Calculated properties

Li2IrI3Br3 (P1); DFT-PBEsol; calculated band gap: 0.00 eV
ordered Hf0.5Zr0.25Ti0.25Te2 (C2/m); N12; calculated band gap: 0.00 eV
Ga2CuAu4 (Pbam); HSEsol; calculated band gap: 0.00 eV
Ir2S3 (Pbcn), (010) surface, 9.0 Å film; N12-SX; calculated band gap: 0.64 eV